Simulation summary

ωB97M-V//ωB97X-D3(BJ) run on dissociation of SiF2I2⁻ into SiF2I and I⁻ in the gas phase (remark: not checked against measurements) finished: dissociation energy at 0 K = 1.59 eV